First-principles data

beta-Si3N4 (P63/m), As on N's site, 6h N site, charge -2, As relaxed off the site, no free-carrier scattering, 1e20 defects/cm³, averaged over directions by r2SCAN + T-matrix and Boltzmann transport (remark: this method missed its lab check on dopants that give free carriers; the defect's scattering is probably a little low; may not be converged in the phonon mesh; this method makes the pure crystal's conductivity far too high; a defect's relative effect may be much too large) → relative decrease in lattice thermal conductivity κL at 300 K 70 %
C (Fd-3m), Re(C), defect charge +1, spin moment 2 μB, concentration 1·10²⁰ cm⁻³, neglecting scattering by free electrons and holes by PBEsol (partly with r2SCAN force constants) + T-matrix and Boltzmann transport (remark: the same calculation in r2SCAN missed its lab check on dopants that give free carriers; leaves out scattering by the defect's spin or reorientation; from a small supercell, whose images affect the defect strongly) → relative decrease in lattice thermal conductivity κL at 300 K 83 %, 1/κ_defective − 1/κ_pristine at 300 K 2.1 m K/kW
wurtzite ZnO (P63mc), interstitial Ni, charge +2, 2 unpaired electrons, no free-carrier scattering, 1e20 defects/cm³, averaged over directions by r2SCAN + T-matrix and Boltzmann transport (remark: this method missed its lab check on dopants that give free carriers; the defect's scattering is probably a little low; leaves out scattering by the defect's spin or reorientation) → relative decrease in lattice thermal conductivity κL at 300 K 40 %, 1/κ_defective − 1/κ_pristine at 300 K 14 m K/kW
zinc-blende ZnSe (F-43m), Al on Zn's site, charge +1, no free-carrier scattering, 1e20 defects/cm³ by r2SCAN + T-matrix and Boltzmann transport (remark: this method missed its lab check on dopants that give free carriers; the defect's scattering is probably a little low) → relative decrease in lattice thermal conductivity κL at 300 K 12 %, 1/κ_defective − 1/κ_pristine at 300 K 7.9 m K/kW
B3 AlSb, Hf(Al), 1×10²⁰ cm⁻³ of defects in the +1 charge state, neglecting phonon-carrier scattering by r2SCAN + T-matrix and Boltzmann transport (remark: this method missed its lab check on dopants that give free carriers; the defect's scattering is probably a little low) → relative decrease in lattice thermal conductivity κL at 300 K 68 %, 1/κ_defective − 1/κ_pristine at 300 K 34 m K/kW
4H-SiC (P63mc), Ag on Si's site, 4H polytype, hexagonal (h) Si site, charge -1, 2 unpaired electrons, no free-carrier scattering, 1e20 defects/cm³, averaged over directions by HSE06 (partly with r2SCAN force constants) + T-matrix and Boltzmann transport (remark: the same calculation in r2SCAN missed its lab check on dopants that give free carriers; the defect's scattering is probably a little low; leaves out scattering by the defect's spin or reorientation; may not be converged in the phonon mesh; rough, as its electronic state depends on the k-points; the force constants are rough) → relative decrease in lattice thermal conductivity κL at 300 K 75 %, 1/κ_defective − 1/κ_pristine at 300 K 6.3 m K/kW
diamond cubic Si (Fd-3m), Br on Si's site, charge +2, 1 unpaired electron, no free-carrier scattering, 1e20 defects/cm³ by r2SCAN + T-matrix and Boltzmann transport (remark: this method missed its lab check on dopants that give free carriers; leaves out scattering by the defect's spin or reorientation; rough, as an atom is too loosely held to be harmonic) → relative decrease in lattice thermal conductivity κL at 300 K 66 %, 1/κ_defective − 1/κ_pristine at 300 K 12 m K/kW
c-BN, Fe(i), q = -1, S = 1/2, n_def = 1 × 10²⁰ cm⁻³, no scattering by free electrons or holes by PBEsol (partly with r2SCAN force constants) + T-matrix and Boltzmann transport (remark: the same calculation in r2SCAN missed its lab check on dopants that give free carriers; the defect's scattering is probably a little low; leaves out scattering by the defect's spin or reorientation; may not be converged in the phonon mesh; from a small supercell, whose images affect the defect strongly; sensitive to a small gap between the defect's levels) → relative decrease in lattice thermal conductivity κL at 300 K 76 %, 1/κ_defective − 1/κ_pristine at 300 K 3.6 m K/kW